r2SCAN ΔSCF on r2SCAN+rVV10 geometries predicts that an O atom (in CHO2; bonded to C, and to 2 Y of the surface) of reacted HCOOH (split into CHO2 (on Y) and H (on O)) on clean bixbyite Y2O3(111) surface (adsorbate coverage of 0.52 per nm²) (remark: not checked against measurements; other products may be lower) has a core-level O 1s binding-energy shift (relative to O bonded to C in gaseous HCOOH) of -1.82 eV, an initial-state part of the O 1s shift (relative to O bonded to C in gaseous HCOOH) of 0.10 eV and a final-state (screening) part of the O 1s shift (relative to O bonded to C in gaseous HCOOH) of -1.92 eV.